Simulation summary

A vacancy of As next to interstitial H in CuAu-I ordered InGaAs2 (P-4m2) (In and Ga in alternate (001) planes (the real alloy is mostly random), charge 0, Cs symmetry, local vibrational mode: the highest of 3, mainly a stretch of Ga-H) was studied in r2SCAN (remark: the structure may be metastable in r2SCAN), where its deuterium isotopic shift Δν in the harmonic approximation (D substituted for the defect H) equals -542.2 cm⁻¹ and its ν(H)/ν(D) (harmonic, H → D at the defect) equals 1.405.
A complex of a H interstitial defect and a N-on-O substitution in o-hafnium oxide (Pca2₁, no. 29) (charge 0, at a 3-fold site of O, C1 symmetry, local vibrational mode: the highest of 3, mainly a stretch of N-H) was studied in r2SCAN, where its deuterium isotopic shift Δν in the harmonic approximation (D substituted for the defect H) equals -931.4 cm⁻¹, its ν(H)/ν(D) (harmonic, H → D at the defect) equals 1.373 and its harmonic ¹⁴N → ¹⁵N isotope shift for the defect N atom equals -6.8 cm⁻¹.
Within r2SCAN, C on Al's site next to Y on Al's site in alpha-Al2O3 (R-3c) (charge +1, C1 symmetry, local vibrational mode: the 2nd highest of 3) (remark: its lab check passed, but had no case like this) is found to have a harmonic isotope shift ν(¹³C) − ν(¹²C) for substitution of the defect C atom of -41.2 cm⁻¹.
B on Si's site in 4H-SiC (P63mc) (4H polytype, charge -1, C3v symmetry, local vibrational mode: the 3rd highest of 3, mostly of atoms other than the defect's B, in a phonon gap) was studied in r2SCAN (remark: its lab check passed, but had no case like this), where its ¹¹B→¹⁰B isotope shift of the harmonic frequency for the defect's B atom equals 2.5 cm⁻¹ and its ¹²C→¹³C isotope shift of the harmonic frequency for one C atom 1.79 Å from the defect's B equals -12.5 cm⁻¹.
Within r2SCAN, B on Si's site next to N on O's site in alpha-quartz SiO2 (P3221) (charge +1, C1 symmetry, local vibrational mode: the 3rd highest of 3, shared by the defect's N and B, in a phonon gap) (remark: its lab check passed, but had no case like this) is found to have a ¹¹B→¹⁰B isotope shift of the harmonic frequency for the defect's B atom of 14.1 cm⁻¹ and a harmonic ¹⁴N → ¹⁵N isotope shift for the defect N atom of -13.1 cm⁻¹.
A complex of a C interstitial defect and N on a lattice site in silicon-I (charge -1, C1 symmetry, local vibrational mode: the 2nd highest of 5) was studied in r2SCAN, where its harmonic ¹⁴N → ¹⁵N isotope shift for the defect N atom equals -16.8 cm⁻¹ and its harmonic isotope shift ν(¹³C) − ν(¹²C) for substitution of the defect C atom equals -1.1 cm⁻¹.
Within r2SCAN, a complex of a H interstitial defect and a P-on-Si substitution in beta-silicon nitride (charge 0, Cs symmetry, local vibrational mode: the highest of 3, mainly a stretch of N-H) is found to have a deuterium isotopic shift Δν in the harmonic approximation (D substituted for the defect H) of -985.9 cm⁻¹, a ν(H)/ν(D) (harmonic, H → D at the defect) of 1.371 and a harmonic ¹⁴N → ¹⁵N isotope shift for an N atom 1.00 Å from the defect H atom of -7.4 cm⁻¹.
Within r2SCAN, a complex of a S-on-N substitution and a Fe-on-Ga substitution in alpha-gallium nitride (charge +1, C3v symmetry, local vibrational mode: the highest of 2, mainly a stretch of Fe-S, in a phonon gap) (remark: its lab check passed, but had no case like this) is found to have a harmonic isotope shift for ³²S → ³⁴S at the S atom of the defect of -8.8 cm⁻¹.
Interstitial H next to interstitial H in zinc-blende SiGe (F-43m) (an ordered alloy, charge 0, C2v symmetry, local vibrational mode: the 2nd highest of 4, mainly a rattling of the whole H2 molecule) was studied in r2SCAN, where its isotope shift of the harmonic frequency on replacing both H atoms of the defect with D equals -196.1 cm⁻¹ and its ν(H)/ν(D) (harmonic, H → D at both defect H atoms) equals 1.390.
A N-on-O substitution in beta-gallium oxide (C2/m, no. 12) (charge -1, at a 4-fold site of O, Cs symmetry, local vibrational mode: the only one, mainly a stretch of Ga-N) was studied in r2SCAN (remark: its lab check passed, but had no case like this; may lie within the host's longitudinal optical band), where its harmonic ¹⁴N → ¹⁵N isotope shift for the defect N atom equals -19.9 cm⁻¹ and its Δω_harm (¹⁶O → ¹⁸O at a nearby O site) equals -4.3 cm⁻¹.
A N interstitial defect in wurtzite zinc oxide (P6₃mc, no. 186) (charge +1, Cs symmetry, local vibrational mode: the 2nd highest of 2, mostly of atoms other than the defect's N, in a phonon gap) was studied in r2SCAN (remark: its lab check passed, but had no case like this), where its harmonic wavenumber shift Δν for ¹⁸O-for-¹⁶O substitution at one oxygen atom 1.26 Å from the defect's nitrogen equals -15.7 cm⁻¹.
Within r2SCAN, a complex of a Zn monovacancy and an Al-on-Ga substitution in monoclinic IGZO (P2/m, no. 10) (Ga and Zn ordered in rows, charge -2, C1 symmetry, local vibrational mode: the only one found about its light atoms, mainly a stretch of O-Al) (remark: its lab check passed, but had no case like this) is found to have a harmonic wavenumber shift Δν for ¹⁸O-for-¹⁶O substitution at one oxygen atom 1.77 Å from the defect's aluminum of -32.3 cm⁻¹.
Within r2SCAN, a H interstitial defect in sinoite (disilicon dinitride oxide) (charge -1, C1 symmetry, local vibrational mode: the highest of 2, mainly a stretch of Si-H) is found to have a deuterium isotopic shift Δν in the harmonic approximation (D substituted for the defect H) of -562.0 cm⁻¹, a ν(H)/ν(D) (harmonic, H → D at the defect) of 1.394 and an isotopic shift Δν in the harmonic approximation (³⁰Si relative to ²⁸Si at a site 1.52 Å from the H of the defect) of -1.3 cm⁻¹.